DFT results

| Crystal | System | Functional | Remark | Result |
|---|---|---|---|---|
| (0001) face of beta-Si3N4 carrying 6.0 OH and 6.0 NH groups per square nanometer | etch step (*N)2SiF2 + HF(g) + NH3(g) → (*N)SiF3 + *NH + NH3(g) (HF breaking the Si-N back bond, with NH3 as the proton's relay; once the site has reacted with 1 HF; the site also has a dative bond to *NH2), simulation cell of 1.50 nm² | rev-vdW-DF2//r2SCAN+rVV10 | r2SCAN+rVV10 missed its lab check on barriers; a higher saddle may lie on the way; a lower adsorbed state, with the proton already passed, may exist; a lower path may exist; a proton is already shared or passed in the adsorbed state; the saddle covers only a later part of the step; the surface is metastable, as it has a lower form | forward barrier from the adsorbed state 1.67 eV |
| amorphous Si2N2O with 1.7 NH2, 3.4 OH and 3.4 NH per nm² | reaction O-H* + Si3H8 → O-SiH(SiH3)2* + H2, 1.18 nm² cell | HSE06-D3(BJ)//r2SCAN+rVV10 | r2SCAN+rVV10 missed its lab check on barriers; its edge-sharing tetrahedra may be unusually reactive; one patch of a glass that a learned potential made; the slab has a lower form | activation energy Ea referenced to the adsorbed state 1.47 eV; apparent activation energy relative to the separated reactants 0.74 eV |
| OH/H-terminated Si(100)-(2×1) (one of each per dimer, all OH on the same side of the dimer row) | reaction O-H* + SiMe3(NMe2) → O-SiMe3* + HNMe2 (SiMe3(NMe2) = (dimethylamino)trimethylsilane), A = 1.18 nm² per cell | optB88-vdW//r2SCAN+rVV10 | r2SCAN+rVV10 missed its lab check on barriers | activation energy Ea referenced to the adsorbed state 0.54 eV; apparent activation energy relative to the separated reactants -0.42 eV |
| methylated amorphous SiO2 (a model of SiOCH), with 2.8 Si-CH3 and 1.4 OH per nm² | reaction C2H3O2* + H2 → AcOH + H* at a full inhibitor layer of acetic acid (bound by AcOH + OH* → C2H3O2* + H2O; 0.7 per nm²), 1.45 nm² cell | ωB97M-V//r2SCAN+rVV10 | r2SCAN+rVV10 missed its lab check on layers' densities and losses; one patch of a glass that a learned potential made; the slab may have a lower form | activation energy Ea referenced to the adsorbed state 1.68 eV; apparent activation energy relative to the separated reactants 1.59 eV; reaction energy from the separated reactants to the adsorbed products 0.56 eV; reaction energy including product desorption, relative to the separated reactants 1.06 eV; ΔE_des (gaseous product) 0.49 eV |